Computed values

formula  symmetry  case  theory  remark  result
MgZn2S3  P-3m1  -  MACE-MPA-0 (machine-learned potential)  -  volume 16.9 A^3/atom
Mn2V  I4/mmm  -  OFR2  -  volume 11.2 A^3/atom
ordered PbHf0.5Zr0.5O3  Fm-3m  -  DFT (PBEsol)  without LO-TO splitting  highest Γ-point phonon frequency 841 cm^-1
LuBiC3N6  R3  -  hybrid DFT (HSE06)  -  calculated minimum direct band gap 4.027 eV
Pd2ScSb  P63/mmc  -  DFT (r2SCAN)  -  formation enthalpy -0.84 eV/atom
CaAgTeF  P4/nmm  +1% uniaxial strain along [001]  hybrid DFT (HSE06)  -  calculated minimum direct band gap 2.136 eV; elastic strain energy 0.265 meV/atom; uniaxial stress (tension positive) 0.513 GPa
C4H5IN2O  P-1  -3% biaxial strain in the (010) plane  HISS+SOC  -  calculated minimum direct band gap 5.388 eV
PdBaF5  Immm  +0.5% biaxial strain in the (001) plane  DFT (PBEsol)  -  N(E) within ~0.2 eV of EF 0.087 states/eV per atom; elastic strain energy 0.416 meV/atom; half-trace of the in-plane stress tensor (compression negative) 0.799 GPa
PdCo5  P4/mmm  -1.5% biaxial strain in the (110) plane  DFT (PBEsol)  -  net magnetic moment μ 1.42 μ_B/atom
VMoW2Te8  P3m1  +0.75% biaxial strain in the (0001) plane  PBEsol+DMFT  -  largest long-lived d-shell local moment in the paramagnetic state 0.804 μB; instantaneous d-shell moment (maximum over sites) 2.019 μB; quasiparticle mass enhancement 1.700
C3F6  P-1  -  rVV10  -  lowest optical phonon frequency at Γ (imaginary shown as negative) 36.37 cm^-1
C28H24N2O4S4  P-1  at 2 GPa  r2SCAN+D3(BJ)  doubtful: two programs disagree under rVV10  hole conductivity effective mass (directional harmonic mean) 9.006 m_0